TiVMnC in No. 107 was studied in r²SCAN, where its volume equals 11.8 Å³/atom.
Within a learned potential, on a structure that the potential relaxed and DFT didn't, RuIn2 in No. 70 is found to have a volume by a learned potential, on a structure that it relaxed and DFT didn't of 17.93 Å³ per atom, a formation energy by a learned potential, on a structure that it relaxed and DFT didn't of -0.052 eV per atom and an energy above rivals by a learned potential, on a structure that it relaxed and DFT didn't of 135 meV per atom.
Within r2SCAN+rVV10, Si2CO6 in No. 87 is found to have a density of 2.23 g/cm³, an energy above competing phases of 28 meV/atom and a cohesive energy of 6.30 eV/atom.
MoMnSb2 in No. 26 was studied in r2SCAN+rVV10, where its net moment equals 0.76 μB/atom.